[DFT-PBEsol] Na2Rb2SeTe (space group No. 99): polycrystalline shear modulus in the Voigt-Reuss-Hill approximation = 10.13 GPa, Young's modulus (Voigt–Reuss–Hill average) = 25.84 GPa, elastic stiffness constant C11 = 35.42 GPa, elastic stiffness constant C12 = 6.85 GPa, elastic stiffness constant C13 = 14.52 GPa
[SevenNet-0 (machine-learned potential)] Hg2Sb4SiSn (space group No. 82): polycrystalline shear modulus in the Voigt-Reuss-Hill approximation = 7.59 GPa, Young's modulus (Voigt–Reuss–Hill average) = 21.39 GPa, elastic stiffness constant C11 = 46.66 GPa, elastic stiffness constant C12 = 37.45 GPa, elastic stiffness constant C13 = 34.65 GPa, elastic stiffness constant C33 = 45.73 GPa
[MACE-MPA-0 (machine-learned potential)] AgFeO4 (space group No. 82): polycrystalline shear modulus in the Voigt-Reuss-Hill approximation = 16.55 GPa, Young's modulus (Voigt–Reuss–Hill average) = 41.06 GPa, elastic stiffness constant C11 = 70.79 GPa, elastic stiffness constant C12 = -7.34 GPa, elastic stiffness constant C13 = 19.39 GPa, elastic stiffness constant C33 = 34.43 GPa
[MACE-MPA-0 (machine-learned potential)] CsGeSb (space group No. 156): polycrystalline shear modulus in the Voigt-Reuss-Hill approximation = 15.85 GPa, Young's modulus (Voigt–Reuss–Hill average) = 40.81 GPa, elastic stiffness constant C11 = 53.04 GPa, elastic stiffness constant C12 = 14.90 GPa, elastic stiffness constant C13 = 24.38 GPa, elastic stiffness constant C33 = 56.67 GPa
[SevenNet-0 (machine-learned potential)] SbScSe (space group No. 129): polycrystalline shear modulus in the Voigt-Reuss-Hill approximation = 26.25 GPa, Young's modulus (Voigt–Reuss–Hill average) = 68.41 GPa, elastic stiffness constant C11 = 93.90 GPa, elastic stiffness constant C12 = 54.90 GPa, elastic stiffness constant C13 = 26.85 GPa, elastic stiffness constant C33 = 116.0 GPa
[PET-OMat-S (machine-learned potential)] Ag2Cl4Zn (space group No. 121): polycrystalline shear modulus in the Voigt-Reuss-Hill approximation = 4.04 GPa, Young's modulus (Voigt–Reuss–Hill average) = 11.06 GPa, elastic stiffness constant C11 = 16.75 GPa, elastic stiffness constant C12 = 11.15 GPa, elastic stiffness constant C13 = 13.55 GPa, elastic stiffness constant C33 = 18.06 GPa
[PET-OMat-S (machine-learned potential)] Cd3MgSeTe3 (space group No. 38): polycrystalline shear modulus in the Voigt-Reuss-Hill approximation = 12.73 GPa, Young's modulus (Voigt–Reuss–Hill average) = 34.15 GPa, max. Γ phonon freq. (computed cell) = 253.6 cm⁻¹, polycrystalline Poisson's ratio ν (Hill average) = 0.341, aggregate compressional wave velocity VP = 3.250 km/s, transverse wave speed cT in a polycrystalline solid = 1.597 km/s
[HSE06+D3(BJ)] Br3Cd4Cl5 (space group No. 6): polycrystalline shear modulus in the Voigt-Reuss-Hill approximation = 10.98 GPa, Young's modulus (Voigt–Reuss–Hill average) = 28.47 GPa, max. Γ phonon freq. (computed cell) = 232.5 cm⁻¹, energy of mixing ΔE_mix (reference states: CdBr2 and CdCl2, both in space group R-3m) = 3.412 meV per atom, polycrystalline Poisson's ratio ν (Hill average) = 0.297